Computed values

With PBE0-D3(BJ)//ωB97X-D3(BJ), we obtain for the formation of the NH2⁺/IrCl3⁻ ion pair in electron collisions with free IrCl3(NH2) molecules (remark: not checked against measurements; a ground state's spin is unsure) a 0 K thermochemical threshold energy of 10.41 eV.
With PBE0-D3(BJ)//ωB97X-D3(BJ), we obtain for the gas-phase dissociative ionization e⁻ + MoO2Cl2(NMe3) → MoO2Cl2 + NMe3⁺ + 2 e⁻ (remark: not checked against measurements) a 0 K thermochemical threshold energy of 8.42 eV.
Calculations on the gas-phase dissociative electron attachment e⁻ + EtCpH → C7H9⁻ (SMILES C[CH]C1=CC=CC1) + H (parent molecule: 1-ethylcyclopentadiene) with ωB97M-V//ωB97X-D3(BJ) (remark: not checked against measurements) yield a 0 K thermochemical threshold energy of 2.86 eV.
With r²SCAN-D4//ωB97X-D3(BJ), we obtain for the gas-phase electron-impact dissociative ionization AgCl(CO) + e⁻ → Cl⁺ + Ag(CO) + 2e⁻ (remark: not checked against measurements) a 0 K thermochemical threshold energy of 17.42 eV.